First-principles data

a (1 0 3)-oriented Ag2SbY4 surface in I-42d, #122 was studied in r²SCAN+rVV10, where its surface energy equals 1.1 J/m². a (0 1 1)-oriented NiPd2Sr5Zn2 surface in Pnma, #62 (treated as non-magnetic) was studied in r2SCAN, where its surface energy equals 0.6 J/m².